Computed values

formula & case & theory & remark & transition level above valence band of amorphous In2O3 (+4/+3) [eV] \\
\hline
O vacancy with added S near the amorphous HfO$_2$/amorphous In$_2$O$_3$ interface & depth in a-In$_2$O$_3$ = 0.6 Å, relative to interface 1 & r2SCAN & one site in one model; one charge is only metastable; the glass itself may hold the carrier; the passivant doesn't stay bonded at the defect; includes a wider rearrangement of the stack; the same calculation in HSE06 missed its lab check & 1.82 \\